First-principles data

Within WC, RuCo in R-3m (+5.4% shear strain between [11-20] and [1-100]) (remark: not the ground state) is found to have a net magnetization of 0.4 μB/atom.

Within DFT (PBE), Ta4MnS8 in P6_3/mmc is found to have a net magnetization of 0.3 μB/atom.

Within DFT (PBE), W6FeNi in Pm-3 is found to have a net magnetization of 0.3 μB/atom.

Within revPBE, hcp Ni is found to have a net magnetization of 0.6 μB/atom. Experimentally, Ni (fcc, Fm-3m) has a saturation moment per atom of 0.6 μB.